Computed values

When a substitutional nickel impurity at the cobalt site in Ru6CoAg [P4/mmm] (1/4 substitution) is calculated with PET-OMat-S (machine-learned potential), the ΔE_sub is 0.15 eV.
When a substitutional aluminum impurity at the germanium site (site 6 of 7) in Sn8Ge7Si [P1] (1/14 substitution) is calculated with DFT-r2SCAN, the ΔE_sub is -0.27 eV.
When a substitutional germanium impurity at the indium site (site 4 of 5) in In7GaP6Sb2 [Cm] (1/14 substitution) is calculated with vdW-DF3-opt2 (remark: doubtful: it includes the strain energy of another functional's geometry), the ΔE_sub is 0.86 eV.
We ran rVV10 on a substitutional lithium impurity at the platinum site in 1T-PtSe2 (1/9 substitution) and found that its ΔE_sub is -0.04 eV.
When a substitutional vanadium impurity at the molybdenum site in W4Mo [I4/m] (1/5 substitution) is calculated with r2SCAN+rVV10, the ΔE_sub is -0.48 eV.
When a substitutional phosphorus impurity at the oxygen site (site 2 of 2) in LaScBi2O6 [R3] (1/24 substitution) is calculated with DFT-r2SCAN (remark: doubtful: two programs disagree under PBEsol), the ΔE_sub is 5.23 eV.
We ran mBEEF on a substitutional molybdenum impurity at the chromium site (6-fold site) in Cr3AgO8 [P-1] (1/9 substitution) (remark: doubtful: it includes the strain energy of another functional's geometry) and found that its ΔE_sub is 0.66 eV.
When a substitutional fluorine impurity at the oxygen site (3-fold site) in EuTaO4 [C2/c] (1/16 substitution) is calculated with DFT-r2SCAN, the ΔE_sub is -2.00 eV.
We ran DFT (LDA) on Ga substituting for Si in ZrCoSi [Pnma] (1 in 8) (remark: doubtful: it includes the strain energy of another functional's geometry) and found that its ΔE_sub is 1.09 eV.
When a substitutional silicon impurity at the aluminum site (site 3 of 4) in ScAlN2 [Pm] (1/8 substitution) is calculated with DFT (LDA) (remark: doubtful: it includes the strain energy of another functional's geometry), the ΔE_sub is 1.38 eV.
When a substitutional lead impurity at the magnesium site (5-fold site) in Mg5Si3 [I4/mcm] (1/40 substitution) is calculated with DFT-HSE06, the ΔE_sub is 0.86 eV.
We ran DFT-HSE06 on a substitutional iridium impurity at the cobalt site in Be4CoAl [F-43m] (1/8 substitution) and found that its ΔE_sub is -2.33 eV.
When Zn substituting for In in Ba2In2O5 [C2/c] (1 in 8) is calculated with r2SCAN+rVV10, the ΔE_sub is 1.96 eV.
We ran DFT-PBEsol on a substitutional calcium impurity at the bismuth site in GeBi2Te4 [R-3m] (1/8 substitution) (remark: doubtful: it includes the strain energy of another functional's geometry) and found that its ΔE_sub is -1.96 eV.
When a substitutional bismuth impurity at the sulfur site (site 1 of 3) in Ag2CdSiS4 [Pmn21] (1/16 substitution) is calculated with DFT-PBEsol, the ΔE_sub is 2.46 eV.
When a substitutional aluminum impurity at the gallium site in GaB4P5 [R3m] (1/4 substitution) is calculated with DFT-PBEsol, the ΔE_sub is -0.25 eV.
When a substitutional nitrogen impurity at the oxygen site in ilmenite-type CdSnO3 (1/24 substitution) is calculated with DFT-HSE06 (remark: doubtful: it includes the strain energy of another functional's geometry), the ΔE_sub is 4.85 eV.
We ran MACE-MPA-0 (machine-learned potential) on a substitutional gold impurity at the zinc site (site 4 of 4) in Zn4STe3 [P3m1] (1/16 substitution) and found that its ΔE_sub is 1.24 eV.
We ran DFT (LDA) on a substitutional cobalt impurity at the tin site in SnSb2Te4 [R-3m] (1/4 substitution) (remark: doubtful: it includes the strain energy of another functional's geometry) and found that its ΔE_sub is 1.86 eV.
We ran r2SCAN+rVV10 on a substitutional ruthenium impurity at the aluminum site in Ti5Al2C3 [R-3m] (1/8 substitution) and found that its ΔE_sub is 1.52 eV.
When a substitutional zirconium impurity at the vanadium site in Sc2VRh5B2 [P4/mbm] (1/4 substitution) is calculated with r2SCAN+rVV10 (remark: doubtful: it includes the strain energy of another functional's geometry), the ΔE_sub is -0.77 eV.
When Zn substituting for Si (next to 2 Si and 6 Zr) in ZrSi2 [C2/c] (1 in 20) is calculated with DFT-r2SCAN, the ΔE_sub is 0.21 eV.
We ran LAK on a substitutional ruthenium impurity at the rhodium site in RhBiSe [P213] (1/8 substitution) (remark: doubtful: it includes the strain energy of another functional's geometry) and found that its ΔE_sub is 1.08 eV.
We ran DFT-HSE06 on a substitutional gallium impurity at the silicon site in Zr2Ti2GeSi [P4mm] (1/4 substitution) and found that its ΔE_sub is 1.11 eV.
We ran mBEEF on a substitutional silver impurity at the magnesium site (next to 6 Mg and 8 Y) in Mg3Y4Ga [P4/mmm] (1/12 substitution) (remark: doubtful: it includes the strain energy of another functional's geometry) and found that its ΔE_sub is -0.38 eV.
We ran DFT-HSE06 on Ge substituting for Sb in InSbO3 [R3m] (1 in 7) and found that its ΔE_sub is 1.09 eV.
When a substitutional sulfur impurity at the bromine site in ZrIBr2 [Cmcm] (1/16 substitution) is calculated with r2SCAN+D3(BJ), the ΔE_sub is -0.16 eV.
When Mg substituting for Sc in ScHfSb [P4/nmm] (1 in 8) is calculated with r2SCAN+SOC (remark: doubtful: it includes the strain energy of another functional's geometry), the ΔE_sub is 0.97 eV.
When a substitutional iridium impurity at the platinum site in RhPtSi [F-43m] (1/8 substitution) is calculated with r2SCAN+rVV10, the ΔE_sub is 0.54 eV.
When a substitutional oxygen impurity at the fluorine site (site 2 of 3) in Pd2F5 [P-1] (1/20 substitution) is calculated with DFT-r2SCAN (remark: doubtful: it includes the strain energy of another functional's geometry), the ΔE_sub is 1.80 eV.
When Au substituting for Rh in IrRhNi2 [I-4m2] (1 in 9) is calculated with DFT-r2SCAN, the ΔE_sub is 1.19 eV.
We ran MACE-MPA-0 (machine-learned potential) on a substitutional chromium impurity at the molybdenum site in MoNiP [Pnma] (1/8 substitution) and found that its ΔE_sub is 0.18 eV.